Computed values

HSE06@PBE gives BaZrO2Se (P4/mmm) (at 2.5 GPa) a calculated smallest direct gap of 3.272 eV.
DFT (PBEsol) predicts that ordered Hg0.25Mg0.75S0.5Se0.5 (P3m1) (-3% biaxial strain in the (11-20) plane, other dimensions held) has a calculated smallest direct gap of 1.141 eV.
DFT (PBE) predicts that a 2D sheet of MoSSe (-1% biaxial strain in its plane) has a calculated smallest direct gap of 1.818 eV.
DFT (PBEsol) predicts that NaAgO (I4/mmm) (started as I4/mmm) has a calculated smallest direct gap of 1.433 eV.
hybrid DFT (HSE06) predicts that HfO2 (P42/mnm) (on the lattice of TiO2) has a calculated smallest direct gap of 5.895 eV. As measured, unstrained HfO2 (phase not stated) has a smallest direct gap of 5.9 eV.
PBE0@PBE gives LaLuAl2O6 (I-42m) a calculated smallest direct gap of 6.354 eV.
DFT (r2SCAN) predicts that HAuO2 (Pnma) (at 10 GPa) has a calculated smallest direct gap of 1.967 eV.
HSE06@PBE gives BiAsS4 (I41/a) a calculated smallest direct gap of 1.176 eV.
HSE06@PBE gives Ge3Hf3N8 (P-6) (-3% biaxial strain in the (0001) plane) a calculated smallest direct gap of 2.675 eV.
HSE06@PBE gives AlBN2 (Pm) (+2.4% biaxial strain in the (001) plane, other dimensions held) a calculated smallest direct gap of 4.395 eV.
DFT (r2SCAN) predicts that Rb5NaSe3 (P-62m) has a calculated smallest direct gap of 1.519 eV.
GW (G₀W₀@LDA) gives tetragonal PbTiO3 (P4mm) (+2.4% biaxial strain in the (100) plane, other dimensions held) a calculated smallest direct gap of 4.298 eV.
HSE06@PBE predicts that chalcopyrite AgGaTe2 has a calculated smallest direct gap of 1.101 eV. In the lab, it shows a band gap of 1.32 eV (chalcopyrite, 300 K).
DFT (r2SCAN) predicts that melilite-type Ba2CdGe2O7 has a calculated smallest direct gap of 3.597 eV.
hybrid DFT (HSE06) predicts that CaPbW2O8 (I-4) (at 15 GPa) has a calculated smallest direct gap of 3.565 eV.
HSE06@PBE predicts that ordered Cd0.5Zn0.5Te (R3m) (+1% biaxial strain in the (0001) plane) has a calculated smallest direct gap of 1.317 eV.
DFT (PBEsol) gives GaAl6Sb7 (I-4m2) (-0.5% biaxial strain in the (001) plane) a calculated smallest direct gap of 0.943 eV.
LAK predicts that BaCaZr2O6 (P4/mmm) has a calculated smallest direct gap of 4.253 eV.
HSE06@PBE predicts that ordered CsAlBr1.5Cl1.5 (Fmm2) (on the lattice of Cs2Tl2Br3Cl3) (remark: doubtful: a control may not isolate what it is meant to, or may not be quite as described) has a calculated smallest direct gap of 3.155 eV.
HSE03 predicts that ordered W0.5Mo0.5Se1.5Te0.5 (P3m1) has a calculated smallest direct gap of 1.651 eV.
GW (G₀W₀@PBE) predicts that Al3AsSb2 (P3m1) (-3% biaxial strain in the (10-10) plane) has a calculated smallest direct gap of 0.939 eV.
DFT (PBEsol) gives half-Heusler TiPtGe (-1% biaxial strain in the (111) plane) a calculated smallest direct gap of 1.794 eV.
r²SCAN+D3(BJ) gives ordered Sn0.5Si0.25Ge0.25O2 (Pmmm) a calculated smallest direct gap of 1.812 eV.
r²SCAN+rVV10 gives CdSnO2 (P4mm) (at 1 GPa) a calculated smallest direct gap of 1.240 eV.